At the HSE06 level, InAlSTe in Pm (+0.5% biaxial strain in the (001) plane) shows a computed bandgap energy of 1.37 eV.

According to HSE06, trigonal Cd6Zn2SSe7 in P3m1 ((0001) in-plane biaxial strain of +4.5%) has a computed bandgap energy of 1.53 eV.

According to r²SCAN+rVV10, Pb2AlNbO6 in Fm-3m (+1.2% shear strain between [001] and [110]) has a strain energy per atom of 0.629 meV/atom and a τ_shear of 1.402 GPa.

According to PBEsol, CaGaN in P4/mmm has a density of states within about 0.2 eV of the Fermi energy of 0.302 states/eV per atom, an avg. Fermi velocity v_F of 6.836 10⁵ m/s, a direction-averaged ω_p of 5.004 eV, a ħω_p,ab of 4.529 eV, an ω_p ∥ c of 5.840 eV and a direction-averaged ρλ of 14.83 10⁻¹⁶ Ω m².